DFT results

Tl₂NbO₃F (space group I4mm) by DFT (r2SCAN) (remark: doubtful) -> shortest distance from Nb to its first shell of neighbours 1.819 Å